Computed values

Q: What does r2SCAN give for La₈NiZn₇C₈ (Cm, no. 8)?
A: The bulk modulus B0 is 66 GPa.